Q: What does DFT-r2SCAN give for intermetallic Pd2AlPb3 in #42?
A: The volume is 21.8 Å³ per atom.